Computed values

## rhombohedral Zn6NiIrBa2 in R-3m, no. 166, +2% strain applied along the [1-100] axis
r²SCAN results
average transverse strain: -0.705 %

## tetragonal Ni6CrSb in P4/mmm, no. 123, +1.6% strain applied along the [110] axis
GGA-PBEsol results
average transverse strain: -0.496 %